DFT results

## intermetallic Sc3Ir2Hg3 (space group P-62m, hexagonal)
HSE results
ΔHf: -0.72 eV atom⁻¹

## intermetallic Sc4Pd3Zn (space group P4/mmm, tetragonal)
r²SCAN results
ΔHf: -0.82 eV atom⁻¹

## tetragonal bilayer strontium ruthenate
GGA-PBEsol results
ΔHf: -2.08 eV atom⁻¹

## Tl2Te5 (thallium telluride) (space group Cmc21, orthorhombic)
DFT-LDA results
remark: doubtful: it includes the strain energy of another functional's geometry
ΔHf: -0.01 eV atom⁻¹

## intermetallic Ta3PdNi2 (space group P4/mmm, tetragonal)
MACE-MPA-0 (machine-learned potential) results
ΔHf: -0.21 eV atom⁻¹

## TiTa2NbO8 (space group C222)
AM05 results
remark: doubtful: it includes the strain energy of another functional's geometry
ΔHf: -2.80 eV atom⁻¹

## In8Sn3 (space group C2/m)
mBEEF results
remark: doubtful: it includes the strain energy of another functional's geometry
ΔHf: 0.03 eV atom⁻¹

## Zr2Ni4GaSb (space group P-3m1)
HSE results
ΔHf: -0.65 eV atom⁻¹

## RhAuCd2In2 (space group P4/mmm)
DFT-LDA results
remark: doubtful: it includes the strain energy of another functional's geometry
ΔHf: -0.10 eV atom⁻¹

## intermetallic Ti2NbCo6Ni3 (space group R3m, rhombohedral)
HSE results
ΔHf: 0.08 eV atom⁻¹

## intermetallic NiZn2Cu4 (space group R3m, rhombohedral)
SevenNet-0 (machine-learned potential) results
ΔHf: -0.03 eV atom⁻¹

## BaSrPb4O6 (space group Amm2)
rSCAN results
remark: doubtful: it includes the strain energy of another functional's geometry
ΔHf: -1.83 eV atom⁻¹

## Sr2Si3O8 (space group C2/m, monoclinic)
GGA-PBEsol results
ΔHf: -2.90 eV atom⁻¹

## Sr2CdPBi (space group Cmc21)
GGA-PBEsol results
ΔHf: -0.81 eV atom⁻¹

## intermetallic CrAu4 (space group I4/m, tetragonal)
rMS-RPBEl results
remark: doubtful: it includes the strain energy of another functional's geometry
ΔHf: -0.06 eV atom⁻¹

## AuCuPS4 (space group I-4, tetragonal)
mBEEF results
remark: doubtful: it includes the strain energy of another functional's geometry
ΔHf: -0.16 eV atom⁻¹

## Sr2TaO4 (strontium tantalum oxide) (space group I4/mmm, tetragonal)
HSE results
remark: doubtful: it includes the strain energy of another functional's geometry
ΔHf: -2.88 eV atom⁻¹

## intermetallic MgTaCo2 (space group Fm-3m, cubic)
N12 results
ΔHf: -0.16 eV atom⁻¹

## Cd3Hg2Se5 (space group R3m)
SevenNet-l3i5 (machine-learned potential) results
ΔHf: -0.46 eV atom⁻¹

## ErNiO2 (erbium nickel oxide) (space group R-3m, rhombohedral)
GGA-PBEsol results
remark: not the ground state; doubtful: the run may have ended in a false, metastable or unconverged electronic or spin state
ΔHf: -2.10 eV atom⁻¹

## Nb2CrB6 (niobium chromium boride) (space group P6/mmm, hexagonal)
MACE-MPA-0 (machine-learned potential) results
ΔHf: -0.56 eV atom⁻¹

## intermetallic TaMoCo5Ru (space group P4/mmm, tetragonal)
MACE-MPA-0 (machine-learned potential) results
ΔHf: -0.12 eV atom⁻¹

## MgGe2 (magnesium germanide) (space group I4/mmm, tetragonal)
DFT-LDA results
ΔHf: 0.03 eV atom⁻¹

## Hf2Co6B (hafnium cobalt boride) (space group Fm-3m, cubic)
r²SCAN results
ΔHf: -0.34 eV atom⁻¹

## ZrCrGe (zirconium chromium germanide) (space group I4/mmm, tetragonal)
r²SCAN results
remark: not the ground state; doubtful
ΔHf: -0.43 eV atom⁻¹

## Fe2CuAlC (iron copper aluminum carbide) (space group P4/mmm, tetragonal)
HSE results
remark: doubtful
ΔHf: 0.19 eV atom⁻¹

## intermetallic HfRh6Sn (space group P4/mmm, tetragonal)
r²SCAN results
ΔHf: -0.54 eV atom⁻¹

## Y2CoWO6 (space group R-3)
WC results
remark: doubtful: it includes the strain energy of another functional's geometry
ΔHf: -2.55 eV atom⁻¹

## La2Mn4RhB4 (space group Fmmm)
DFT-LDA results
remark: doubtful: it includes the strain energy of another functional's geometry
ΔHf: -0.31 eV atom⁻¹

## Pt6InSb (platinum indium antimonide) (space group P4/mmm, tetragonal)
DFT-LDA results
remark: doubtful: it includes the strain energy of another functional's geometry
ΔHf: -0.29 eV atom⁻¹

## intermetallic Ti6CrCo5 (space group Cmmm, orthorhombic)
MS1 results
remark: doubtful: it includes the strain energy of another functional's geometry
ΔHf: -0.49 eV atom⁻¹

## manganese tetraboride (space group Immm, orthorhombic)
SCAN results
remark: doubtful: it includes the strain energy of another functional's geometry
ΔHf: -0.22 eV atom⁻¹